DFT results

Formula	Symmetry	Case	Theory	Remark	Calculated energy gap [eV]
ZrCl2	P63/mmc	-	DD-r2SCANH with spin-orbit coupling	-	1.50
Cs₂TlScI₆	Fm3̄m	-	r2SCAN	-	2.76
ZrNF	P2₁/c	-	HSE06	-	3.29
Ta₄NiSi	P4/mcc	-	r2SCAN	-	0.00
moëloite (Pb₆Sb₆S₁₇)	-	-	HSE06	-	1.58
K₄ZnAs₂	R3̄m	-	r2SCAN+rVV10	-	1.11
KZnScSe₃	P2₁/m	-	HSE06	-	2.60
SrPbO₂	P2₁/m	-	HSE06	-	3.16
Li₂Pt₃Be	P3̄m1	-	r2SCAN	-	0.00
NiCuSn₂	P3̄m1	-	r2SCAN	-	0.00
RbTl₃Br₄	Im3̄m	-	HSE06	-	2.63
NdTiNbO6	P21/c	-	DD-r2SCANH	4f levels left out	5.05
HgPb₅Bi₂	Pmm2	-	r2SCAN+rVV10	-	0.00
KAgSc2O4	P-3m1	start: r²SCAN	GW (G0W0@r2SCAN)	-	4.50
Sc₂ZrSi₂	P4/mbm	-	r2SCAN	-	0.00
PdCl₂	Pnnm	-	r2SCAN	-	1.03
CuInSi₄As₄	P1	-	HSE06	-	1.23
Hg₃ZrSe₂Cl₆	P2₁/c	-	HSE06	-	3.82
LiBaP	P6₃/mmc	-	r2SCAN	-	1.37
Li₃RhH₄	Pmmm	-	r2SCAN	-	0.00
CsPbF3	R3m	-	HSE06	-	4.36
CaBiHg₂F₇	P1	-	r2SCAN	-	3.53
InI	Cmcm	-	HSE06+D3	-	1.39
Sn₃Te₂Br₂	R3̄m	-	DD-r2SCANH with spin-orbit coupling	-	0.85